Simulation summary

Compound; Space group; System; Theory; Remark; Calculated widest band gap in the vicinity of the Fermi level [eV]; Calculated E_gap (HOMO-LUMO) [eV]
Pb6Sn2Se7Te; Pm; neutral Sn interstitial, 32-atom cell; LC-ωPBE; doubtful; 4.471; 4.471